Calculated properties

cubic Y2O3 [Ia-3], Zr-on-Y substitution (Zr_{Y}), on Y bonded to 6 O at 2.28 Å on average, magnetization 0 μB per cell at charge +1 and 1 μB per cell at charge 0, not the lowest-energy form at charge +1 by DD-r2SCAN => total mass-weighted distortion ΔQ (+1/0) 2.28 amu^½ Å, maximum atomic displacement between charge states +1 and 0 0.15 Å
ZrO2(-111) (monoclinic phase, bare surface), etch step *ZrCl + *O + HCl(g) → *ZrCl-Cl + *O-H, where Cl is shared with Zr (HCl splitting its H-Cl bond; once the site has reacted with 1 HCl), lateral cell area of 1.33 nm² by HSE06-D3(BJ)//r2SCAN+rVV10 (remark: not checked against measurements) => reaction energy with the separated reactants as the zero of energy -0.87 eV
NH2/NH-terminated β-Si3N4(0001) (6.0 NH2 nm⁻², 6.0 NH nm⁻²), band of the antisymmetric N-C stretch of CH3 bonded to N (one mode per cell) at the reacting site after the step N-H* + Mo(NtBu)2(NMe2)2 → N-Mo(NtBu)2(NMe2)* + HNMe2, lateral cell size 1.5 nm² by r2SCAN+rVV10 (remark: not checked against measurements; the product may have lower forms) => absolute IR intensity A per cell (E-field perpendicular to the surface) 0.3 km/mol
gaseous Ir(EtCp)(CO)2, name: dicarbonyl(ethylcyclopentadienyl)iridium by binary-encounter-Bethe (BEB) theory on G0W0 levels//ωB97X-D3(BJ) (remark: not checked against measurements) => peak electron-impact total ionization cross section (TICS) 30.2 Å², electron ionization (EI) cross-section peak energy 76 eV
the reaction Ni(tmeda)Cl2* → Ni(CH3N(CH3)CH2CHN(CH3)CH3)Cl2* + H* on Al/Ni-terminated NiAl(110) precovered with 5.5 C2H5 per nm², 1.64 nm² cell, tmeda: tetramethylethylenediamine by RPBE//rev-vdW-DF2 (remark: the layer has a lower arrangement that the search missed; the layer rearranges into a higher form than its reference, and a lower one may exist; the search may have missed a lower arrangement of the layer; the barrier may be too low, as DFT didn't follow the whole path; only an estimate, as no saddle converged; may be bound too weakly, as this method favours another spin; the reactant is unbound in this method, so this means little) => transition-state energy relative to the adsorbed reactant 2.62 eV
a-SiO2 with an areal Si-CH3 density of 4.1 per nm², one impact of a neutral 25 eV Xe atom, incidence along the normal, b = 1.28 Å to H at height 1.7 Å above the top and b = 1.40 Å to C at height 0.8 Å above the top, aimed 0.1 Å from the highest Si atom, slab at 0 K by r2SCAN molecular dynamics (remark: one trajectory, not a mean; a learned potential made the glass) => Xe projectile depth at deepest penetration (from the topmost host atom, positive downward) -0.50 Å, r_min(projectile–C) over the trajectory 2.57 Å, r_min(projectile–H) over the trajectory 2.22 Å, r_min(projectile–O) over the trajectory 2.12 Å, r_min(projectile–Si) over the trajectory 2.02 Å
bare zinc-blende ZnS(110), surface Zn atom (bonded to 3 S, and to O of the adsorbate; 0.3 Å below the adsorbate-free surface's top heavy atom; one of 2 alike) beside intact adsorbed MoO2Cl2, surface coverage 0.82 nm⁻² by r2SCAN ΔSCF on r2SCAN+rVV10 geometries (remark: its lab check passed, but had no case like this; its calibration, in a metal, may not carry over) => Zn 2p3/2 core ionization energy (relative to the vacuum level of the surface with no adsorbate, calibrated using one experimental peak) 1027.19 eV
2×1-reconstructed clean Si(001), reaction C (second layer) + Si (top layer) → C (top layer) + Si (second layer) (direct exchange between the top two layers; the two bonded atoms swap places directly, with no adatom or vacancy to help), 2.36 nm² slab cell by RPBE//r2SCAN+rVV10 (remark: not checked against measurements; a bare dimer is flat rather than buckled in some state; a structure isn't fully relaxed; its electronic state is in doubt; the reference surface relaxed to a lower form) => energy barrier from a local minimum to a saddle point, largest along the path 1.89 eV, ΔE‡_rev, largest rise from a minimum to a saddle 2.25 eV
amorphous In-Zn mixed oxide with a molar In-to-Zn ratio of 2:1, In atom (neighbours O at 2.07, 2.07, 2.08, 2.13 and 2.23 Å; nearest metal Zn at 3.25 Å; 2.8 Å from the defect) at interstitial H (charge +1; as a hydroxyl; nearest metals Zn at 2.3 Å, In at 2.6 Å, In at 2.7 Å, In at 2.8 Å and In at 3.0 Å) by r2SCAN ΔSCF (remark: not checked against measurements; a learned potential made the glass; without the cell's charged background, about 0.2 eV higher per unit of positive charge) => In 3d core-level shift (CLS) from the mean In binding energy in the pristine film -0.10 eV
Al/Ta(110) (single adatom, 3% biaxial compression) by transition-state theory on RPBE with r2SCAN+rVV10's prefactor (remark: not checked against measurements) => k_hop per path along the easiest direction (T = 25 °C) 1e+08 s⁻¹, k_hop per path along the easiest direction (T = 100 °C) 8.6e+08 s⁻¹, k_hop per path along the easiest direction (T = 250 °C) 1e+10 s⁻¹, k_hop per path along the easiest direction (T = 400 °C) 3.9e+10 s⁻¹
Ge(100)-(2×1) with one OH and one H coadsorbed on each dimer in a non-alternating arrangement along the row, N atom (in C8H25HfN4; bonded to H, 2 C and Hf) of reacted Hf(NMe2)4 (turned into C8H26HfN4O (with H2O from the slab, on Ge and O)), surface coverage 0.78 nm⁻² by HSE06 ΔSCF on r2SCAN+rVV10 geometries (remark: not checked against measurements; other products may be lower) => N 1s binding energy minus that of N bonded to 2 C and one Hf in Hf(NMe2)4 gas 1.64 eV
Cl-terminated m-HfO2(-111) (9.2 Cl nm⁻²), reaction Hf* + dmpe(g) → Hf(dmpe)* (dmpe = 1,2-bis(dimethylphosphino)ethane) at a top Hf atom (originally bonded to 4 O and 3 Cl), lateral cell area of 1.31 nm² by ωB97M-V//r2SCAN+rVV10 (remark: not checked against measurements; includes the strain of a crowded layer; may include a rearrangement of the surface) => energy of reaction for ligand uptake -2.12 eV
gas-phase ion-pair formation e⁻ + SeCl(OtBu) → Se(OtBu)⁺ + Cl⁻ + e⁻ by B2GP-PLYP-D3(BJ)//ωB97X-D3(BJ) (remark: not checked against measurements) => thermochemical onset at 0 K 7.16 eV
the reaction Co(acac)2(g) + 1.269 Al(CH3)3(g) → Co(s) + 1.269 Al(acac)(CH3)2(g) + 0.6538 CHCCHCO(g) + 0.4038 CO2(g) + 1.904 CH4(g), acac: acetylacetonate by RPBE//rev-vdW-DF2 (remark: this method missed its lab check, putting depositions too far uphill) => ΔE_rxn (electronic) -1.80 eV, Gibbs free energy of reaction at 200 °C and 1 bar partial pressure of each gas -3.22 eV, Gibbs free energy of reaction at 300 °C and 1 bar partial pressure of each gas -3.49 eV, Gibbs free energy of reaction at 400 °C and 1 bar partial pressure of each gas -3.76 eV
amorphous Ga-Zn mixed oxide with a molar Ga-to-Zn ratio of 1:2, O atom (bonded to 3 Ga at 1.84 to 2.05 Å), non-defective cell, melt-quench realization 5 by HSE06 on r2SCAN geometries (remark: such values missed their lab check; a learned potential made the glass) => C_Q(¹⁷O) 4.66 MHz
bare monoclinic ZrO2(-111), reaction Zr(dmae)* + Hdmae(g) → Zr(dmae)2* + H* (on O) (dmae = 2-dimethylaminoethoxide) at a top Zr atom (originally bonded to 6 O), 1.33 nm² cell by rev-vdW-DF2//r2SCAN+rVV10 (remark: not checked against measurements; a state may be metastable; crowded by its periodic images) => energy of reaction for ligand uptake -1.43 eV